{"compound": "thortveitite-type Sc2Ge2O7", "space_group": "C2/m", "system": "Cu substituting for Ge, 1 in 8", "method": "r²SCAN", "calculated widest gap near the Fermi level [eV]": 3.404, "calculated gap between filled and empty levels [eV]": 0.873}
{"compound": "zinc blende CdS", "system": "palladium substituting for cadmium (Pd(Cd)), site fraction 1/16", "method": "HSE06", "net spin moment of the cell [μB]": 2, "largest spin moment on one atom [μB]": 1.036}
{"compound": "Sn2In3AgS8", "space_group": "R3m, #160", "method": "r²SCAN", "density of states within about 0.4 eV of the Fermi level [states/eV per atom]": 0.083}
{"compound": "NiIr(001)", "space_group": "I4_1/amd, #141", "system": "7.5 Å thin film", "method": "MS-B86bl", "density of states within about 0.2 eV of the Fermi level [states/eV per atom]": 1.502}
{"compound": "Cu6LuO8", "space_group": "Fm-3m, #225", "method": "r²SCAN", "lattice constant a [Å]": 9.174}
{"compound": "ordered Bi2Se1.5Te1.5", "space_group": "Cm, #8", "method": "r2SCAN+D3(BJ)", "volume [Å³ per atom]": 31.9}
{"compound": "NiPt4La", "space_group": "P-31m, #162", "system": "neutral vacant platinum site (Va(Pt)) (8-fold site), 36-atom supercell", "method": "PBEsol", "density of states within about 0.4 eV of the Fermi level [states/eV per atom]": 0.782}
{"compound": "TiAl", "space_group": "P3m1", "system": "Nb substituting for Ti (site 1 of 5), 1 in 20", "method": "SevenNet-0 (machine-learned potential)", "substitution energy [eV]": 0.16}
{"compound": "SnCu3(111)", "space_group": "Pm-3m, #221", "system": "8.8 Å thin film", "method": "LDA", "density of states within about 0.2 eV of the Fermi level [states/eV per atom]": 0.439}
{"compound": "Ti5Sb3(101)", "space_group": "I4/mcm, #140", "system": "12.0 Å thin film", "method": "HSE06", "work function [eV]": 4.02}
{"compound": "Ti4Zr3As4", "space_group": "Immm, #71", "method": "BEEF-vdW", "density of states within about 0.4 eV of the Fermi level [states/eV per atom]": 0.691}
{"compound": "TiZrBa2O6", "space_group": "Fm-3m, #225", "system": "vanadium substituting for titanium, site fraction 1/4", "method": "r2SCAN+D3(BJ)-ATM", "net spin moment of the cell [μB]": 1, "largest spin moment on one atom [μB]": 0.845}
{"compound": "SnMo2Se6", "space_group": "Cm, #8", "system": "neutral tin-on-molybdenum antisite defect (Sn(Mo)) (site 2 of 2), 27-atom supercell", "method": "LDA", "remark": "doubtful: the cells may differ in a second way, such as a distortion that only some of them made, so their differences needn't come from the stated change", "density of states within about 0.4 eV of the Fermi level [states/eV per atom]": 0.318}
{"compound": "Hf5C4N", "space_group": "C2/m", "system": "(100) surface, 9.4 Å film", "method": "PBEsol", "surface energy [J/m²]": 4.35}
{"compound": "Pt3Co", "system": "film with its surfaces parallel to the (111) planes, t ≈ 11 Å, outermost Co atoms replaced with Ti", "method": "HSE06", "calculated band gap [eV]": 0.00}
{"compound": "Ba4PtP", "system": "(001) film, about 10 Å thick (on the ordered crystal's own axes)", "method": "optB88-vdW", "work function [eV]": 2.48}
{"compound": "NbTa3Se3S3", "space_group": "Pm, #6", "method": "HSE06", "calculated band gap [eV]": 0.00}
{"compound": "Cr2W3(001)", "space_group": "P4/mmm, #123", "system": "7.6 Å thin film", "method": "r²SCAN", "surface energy [J/m²]": 4.26}
{"compound": "Sc2C", "space_group": "P-3m1, #164", "system": "iridium substituting for scandium (Ir(Sc)), site fraction 1/18", "method": "PET-OMat-S (machine-learned potential)", "substitution energy [eV]": 0.41}
{"compound": "ZnHg2STe2", "space_group": "I-4m2, #119", "system": "antimony substituting for sulfur (Sb(S)), site fraction 1/5", "method": "r²SCAN", "remark": "doubtful", "net spin moment of the cell [μB]": 0.250, "largest spin moment on one atom [μB]": 0.047}
{"compound": "Al2Cu3Ni3", "space_group": "P3m1, #156", "system": "palladium substituting for nickel (Pd(Ni)) (next to 12 Ni), 8.33% Pd-doped", "method": "PBEsol", "lattice constant a [Å]": 2.615, "lattice constant c [Å]": 16.11, "mean distance from the doped site to its 12 nearest neighbours [Å]": 2.567, "change in volume per atom [%]": 1.181}
{"compound": "Ni2PtRh5", "space_group": "I4/mmm, #139", "system": "neutral vacant nickel site (Va(Ni)), 32-site supercell, all Δμ = 0 relative to the elemental phases", "method": "r²SCAN", "defect formation energy [eV]": 1.74}
{"compound": "MoSeTe", "space_group": "P6_3mc, #186", "system": "neutral vacant molybdenum site (Va(Mo)), 24-site supercell, all Δμ = 0 relative to the elemental phases", "method": "rSCAN", "remark": "doubtful: it includes the strain energy of another functional's geometry", "defect formation energy [eV]": 4.00}
{"compound": "Au3Pt", "space_group": "I4/mmm, #139", "method": "r2SCAN+SOC", "density of states within about 0.2 eV of the Fermi level [states/eV per atom]": 0.254}